Computed values

Compound; Symmetry; Functional; Result
Mn3GeC; Pm-3m, #221; r2SCAN meta-GGA; "elastic constant (C11) 211 GPa; elastic constant (C12) 43.3 GPa; elastic constant (C44) 50.1 GPa"
Pd4Sr2SbAs3; P-4m2, #115; r2SCAN meta-GGA; "elastic constant (C11) 125 GPa; elastic constant (C12) 60.2 GPa; elastic constant (C13) 84.5 GPa; elastic constant (C33) 133 GPa; elastic constant (C44) 29.8 GPa; elastic constant (C66) 24.9 GPa"
InPt6Zr; P4/mmm, #123; r2SCAN meta-GGA; "elastic constant (C11) 307 GPa; elastic constant (C12) 184 GPa; elastic constant (C13) 189 GPa; elastic constant (C33) 300 GPa; elastic constant (C44) 101 GPa; elastic constant (C66) 106 GPa"
FeScSi2; Cmce, #64; r2SCAN meta-GGA; "elastic constant (C11) 297 GPa; elastic constant (C12) 49.0 GPa; elastic constant (C13) 69.3 GPa; elastic constant (C22) 259 GPa; elastic constant (C23) 63.9 GPa; elastic constant (C33) 323 GPa"
Ga5Pd2Mg4; P2/m, #10; r2SCAN meta-GGA; "elastic constant (C44) 33.1 GPa; elastic constant (C55) 32.5 GPa; elastic constant (C66) 26.1 GPa; elastic constant (C15) -0.7 GPa; elastic constant (C25) 0.4 GPa; elastic constant (C35) -1.7 GPa"
Y4NiAg3; P4/mmm; r2SCAN meta-GGA; "elastic constant (C11) 114 GPa; elastic constant (C12) 53.3 GPa; elastic constant (C13) 60.1 GPa; elastic constant (C33) 109 GPa; elastic constant (C44) 29.0 GPa; elastic constant (C66) 31.6 GPa"
SnSr2N2; Cmce, #64; r2SCAN meta-GGA; "elastic constant (C11) 122 GPa; elastic constant (C12) 38.1 GPa; elastic constant (C13) 37.9 GPa; elastic constant (C22) 133 GPa; elastic constant (C23) 33.7 GPa; elastic constant (C33) 113 GPa"
CrAl3O6; Pc, #7; r2SCAN+U; "elastic constant (C44) 162 GPa; elastic constant (C55) 164 GPa; elastic constant (C66) 138 GPa; elastic constant (C15) 5.7 GPa; elastic constant (C25) 6.5 GPa; elastic constant (C35) 8.8 GPa"
Mg8ScY2; C2/m, #12; r2SCAN meta-GGA; elastic constant (C46) 5.8 GPa
Ga2SiF6; Pnnm, #58; r2SCAN meta-GGA; "elastic constant (C44) 2.7 GPa; elastic constant (C55) 5.2 GPa; elastic constant (C66) 7.8 GPa"
IrTi4Hf; C2/m, #12; r2SCAN meta-GGA; "elastic constant (C44) 72.3 GPa; elastic constant (C55) 76.3 GPa; elastic constant (C66) 75.0 GPa; elastic constant (C15) 11.1 GPa; elastic constant (C25) -8.1 GPa; elastic constant (C35) -17.4 GPa"
C4H4O4; Pc, #7; r2SCAN+rVV10; "elastic constant (C44) 16.5 GPa; elastic constant (C55) 13.1 GPa; elastic constant (C66) 6.4 GPa; elastic constant (C15) 2.3 GPa; elastic constant (C25) 5.7 GPa; elastic constant (C35) 6.9 GPa"